Simulation summary

crystal  space group  functional  remark  result
MgRuIrSi  F-43m  DFT-r2SCAN  metallic, and in good metals electrons carry most of the heat  B/G 2.02; vl 5.90 km/s; shear wave velocity 3.22 km/s; vm 3.59 km/s; Debye temperature 453 K; minimum phonon thermal conductivity 1.2 W/m·K
barium neodymium copper oxide (BaNd2CuO5)  P4/mbm, no. 127  r²SCAN+U  -  net magnetic moment excluding 4f moments 1 μB per formula unit; magnetisation excluding the 4f contribution 0.089 T
thallium yttrium indium chloride (Tl2YInCl6)  R3, no. 146  r²SCAN+rVV10  -  energy spacing of the two uppermost valence bands 1.10 eV
3R-tantalum carbosulfide  R-3m, no. 166  r²SCAN+rVV10  -  unscreened Drude plasma energy 4.21 eV; smallest eigenvalue of the unscreened plasma frequency tensor 1.54 eV; energy of the lowest plasmon mode 1.89 eV; transparency bandwidth above the plasmon resonance 0.00 eV; opaque-surface solar absorptance α_sol 51 %; luminous transmittance of a 10 nm thick film 59 %
RhPdCuZn intermetallic  F-43m, no. 216  DFT-r2SCAN  -  bulk modulus B 185 GPa
MnB4  Pnnm  DFT-r2SCAN  -  principal EFG component Vzz at the Mn site -3.43 ×10²¹ V/m²; Mn quadrupolar asymmetry parameter ηQ 0.11; magnitude of the Mn quadrupole coupling constant 27.4 MHz; Mn NQR frequency ν_NQR (highest line) 8.19 MHz
AgLa4NSi  Cmcm, no. 63  DFT-r2SCAN  -  shear modulus G 25.2 GPa; elastic modulus 66.7 GPa; Poisson coefficient 0.32; density 6.02 g cm⁻³; bulk modulus of elasticity 63.4 GPa; elastic anisotropy index Aᵁ 0.91
yttrium iridium germanide (YIr2Ge2)  I4/mmm, no. 139  DFT-r2SCAN  -  ρλ along the worst axis 23.9 ×10⁻¹⁶ Ω m²
rock-salt scandium antimonide  Fm-3m, no. 225  r²SCAN+rVV10  -  mean Bader basin volume V_Bader of Sc 12.2 Å³; mean Bader basin volume V_Bader of Sb 38.1 Å³
Cr5P4  I4/m  DFT-r2SCAN  -  average volume per atom 14.6 Å^3/atom
quaternary Heusler VFeCoAl  F-43m  DFT-r2SCAN  -  mean Bader basin volume V_Bader of V 9.7 Å³; mean Bader basin volume V_Bader of Fe 15.8 Å³; mean Bader basin volume V_Bader of Co 15.8 Å³; mean Bader basin volume V_Bader of Al 5.8 Å³
cesium thallium plutonium oxide (Cs2TlPu3O12)  C2/m, no. 12  DFT-r2SCAN  -  net magnetization 0.18 T
strontium magnesium tungsten oxide (Sr6MgW4O18)  P1, no. 1  r²SCAN+U  -  average volume per atom 14.3 Å^3/atom
O4PdSb  P2/c, no. 13  DFT-r2SCAN  -  total magnetic moment per atom 0.00 Bohr magnetons per atom
strontium cerium osmium oxide (Sr2CeOsO6)  P2_1/c, no. 14  DFT-r2SCAN  -  average QTAIM charge of Sr 1.62 e; average QTAIM charge of Ce 2.23 e; average QTAIM charge of Os 2.09 e; average QTAIM charge of O -1.26 e
Ca4O20Si4Sn3Ti  P-1, no. 2  DFT-r2SCAN  -  average volume per atom 12.1 Å^3/atom
vanadium rhodium arsenide (V6RhAs)  Pm-3, no. 200  DFT-r2SCAN  -  average volume per atom 13.3 Å^3/atom
Cd2Sb3Br  C2/c  r²SCAN+rVV10  -  average QTAIM charge of Cd 0.50 e; average QTAIM charge of Sb -0.13 e; average QTAIM charge of Br -0.63 e
PRhTe  P2_13, no. 198  r²SCAN shifted to the HSE06 gap  -  α_dir(589 nm) 14 per μm; theoretical maximum power conversion efficiency of a 0.5 μm thick solar cell from direct absorption 19.9 %
IrCuZn  P3m1  DFT-r2SCAN  -  optical reflectivity R at 450 nm 63 %; optical reflectivity R at 550 nm 64 %; optical reflectivity R at 633 nm 63 %; optical reflectivity R at 650 nm 62 %
Ta2Pd9Au intermetallic  P4/mmm, no. 123  DFT-r2SCAN  -  optical reflectivity R at 450 nm 60 %; optical reflectivity R at 550 nm 62 %; optical reflectivity R at 633 nm 64 %; optical reflectivity R at 650 nm 64 %
rubidium thallium vanadium iodide (Rb2TlVI6)  R-3, no. 148  r²SCAN+U+rVV10  -  mh* (ab plane) 3.5 mₑ; mh* along c 3.0 mₑ
ScRh4Sn3 intermetallic  I4/mmm, no. 139  DFT-r2SCAN  -  plasma frequency 3.19 eV; Fermi velocity vF (rms) 3.59 ×10⁵ m/s; product of electrical resistivity ρ and carrier mean free path λ 19.5 ×10⁻¹⁶ Ω m²; ħω_p,min 2.89 eV; ħω_p (max) 3.33 eV; ρ0λ along the best axis 17.0 ×10⁻¹⁶ Ω m²
rubidium potassium palladium fluoride (RbK2PdF6)  P2_1/c, no. 14  DFT-r2SCAN  -  NV (300 K) 1.3e+21 cm^-3; VB1–VB2 splitting in the spin channel of the VBM 0.00 eV; E_VBM − E_VBM(opposite spin) 1.17 eV
lanthanum palladium platinum silicide (LaPd2PtSi)  P4mm, no. 99  DFT-r2SCAN  -  enthalpy of formation -1.03 eV per atom
lutetium chromium oxide (LuCrO4)  I4_122, no. 98  r²SCAN+U  -  magnitude of the Cr quadrupole coupling constant 38.6 MHz; Cr NQR frequency ν_NQR (highest line) 20.2 MHz; principal EFG component Vzz at the O site 4.19 ×10²¹ V/m²; O quadrupolar asymmetry parameter ηQ 0.95; magnitude of the O quadrupole coupling constant 2.60 MHz; O NQR frequency ν_NQR (highest line) 0.693 MHz
YSc2ZrO  P4/mmm  DFT-r2SCAN  -  optical dielectric constant (real part, 633 nm) -2.5; imaginary part of the dielectric function at 633 nm 15
BiC2GaY4  P-6m2, no. 187  DFT-r2SCAN  -  band center ε_2p − EF of occupied C states -1.57 eV; number of electrons in occupied 6s states per Bi atom 1.7; band center ε_6s − EF of occupied Bi states -10.99 eV; number of electrons in occupied 6p states per Bi atom 3.5; band center ε_6p − EF of occupied Bi states -2.58 eV
KMnH2BP2O9  P21/c  r²SCAN+U  -  closest H–O contact distance 0.97 Å; closest B–O contact distance 1.46 Å; closest P–O contact distance 1.50 Å; closest Mn–O contact distance 2.11 Å; closest K–O contact distance 2.62 Å
barium cobalt ruthenium oxide (Ba3Co2RuO9)  Cm, no. 8  r²SCAN+U  -  conduction-band density-of-states effective mass 16 mₑ; effective density of states for electrons at T = 300 K 1.7e+21 cm^-3; energy of the next same-spin conduction band above the lowest conduction band 0.16 eV; mh 30 mₑ; hole DOS effective mass 16 mₑ; NV (300 K) 1.6e+21 cm^-3
barium lanthanum cobalt oxide (BaLa2CoO5)  Immm, no. 71  DFT-r2SCAN  -  mean-field critical temperature 271 K; Weiss temperature -266 K; spin-wave bandwidth 49 meV; speed of the fastest magnons 29 km/s; slowest spin-wave velocity vsw 0.78 km/s
Mg3NiIn  Pmma  DFT-r2SCAN  -  average QTAIM charge of Mg 1.44 e; average QTAIM charge of Ni -2.72 e; average QTAIM charge of In -1.60 e